Cu3AsS4 (#215), biaxially strained by +1% in the (111) plane / r2SCAN+SOC / DOS within ~0.2 eV of EF 0.298 states/eV per atom / strain energy 1.699 meV per atom / mean in-plane stress (negative in compression) 1.447 GPa
Zr2Ni4ZnAl (#164) / DFT (r2SCAN) / formation energy from the elements -0.5 eV atom⁻¹
YScV2O8 (#119) / DFT-PBEsol / vt (polycrystal) 3.583 km s⁻¹ / Debye temperature (elastic) 517.4 K
Sc2Ni2Ge (#71) / hybrid DFT (HSE06) / calculated energy band gap 0.0 eV
Zn6Te5S (#8) / PET-MAD-S 1.6+D3(BJ) (machine-learned potential) / lowest zone-center optical phonon frequency (negative if imaginary) 41.67 cm⁻¹
PdGa2 (#225) / PET-OMAD-S (machine-learned potential) / bulk modulus 105 GPa
titanium orthosilicate (#186) / MACE-MPA-0 (machine-learned potential) (remark: without LO-TO splitting) / top zone-centre optical mode 1063 cm⁻¹
CaZn3 (#221) / HSEsol / calculated energy band gap 0.0 eV
VCdBr4 (C2/m) / TASK / maximum site-projected spin moment 2.783 μB
Ba2HfSe4 (I4/mmm), +1% biaxial strain in the (001) plane / DFT-PBEsol / cell volume per atom 31 A^3/atom
Mg2TiAl (#22) / DFT-PBEsol (remark: doubtful: it relaxed to a cell whose proportions differ from the given one's by over 8%) / magnetization M 0.1 μ_B/atom
SrInP (#156) / DFT (r2SCAN) (remark: without LO-TO splitting) / top zone-centre optical mode 237 cm⁻¹